First-principles data

Compound, Symmetry, Theory, Remark, "Energy of mixing ΔE_mix (reference states: InGeGaTe3 and InGeGaSe3, both in space group I4mm) [meV per atom]"
orthorhombic In2Ge2Ga2Te3Se3, Amm2, WC, doubtful: it includes the strain energy of another functional's geometry, 14.12